Simulation summary

Calculations on LiSrCuF6 [P312, No. 149] with LDA yield a largest on-site spin moment of 1.089 Bohr magnetons.